First-principles data

## monoclinic CrOsO$_4$ (chromium osmium oxide) [P2/c], transition: Néel
r²SCAN linear response, Monte Carlo results
linear-response Néel temperature T$_N$: 396 K

## triclinic BiOsO$_4$ (bismuth osmium oxide) [P$\bar{1}$]
r²SCAN linear response, Monte Carlo results
linear-response Néel temperature T$_N$: 477 K

## SrCa2CuFe2O7 [P4/mmm], transition: Néel
r²SCAN+U linear response, Monte Carlo results
linear-response Néel temperature T$_N$: 509 K

## YOsO4 [P21/c]
r²SCAN linear response, Monte Carlo results
linear-response Néel temperature T$_N$: 341 K